Calculated properties

When V₂Ca₂SrO₈ (C2/m, monoclinic) is calculated with vdW-DF3-opt2 (remark: doubtful: it includes the strain energy of another functional's geometry), the energy relative to the composition-weighted average of Ca₃V₂O₈ and Sr₃V₂O₈ in their C2/m forms is -0.233 meV atom⁻¹.
When V₂CaSr₂O₈ (Cm, monoclinic) is calculated with PBEsol+U (remark: doubtful: it includes the strain energy of another functional's geometry), the energy relative to the composition-weighted average of Ca₃V₂O₈ and Sr₃V₂O₈ in their C2/m forms is 5.038 meV atom⁻¹.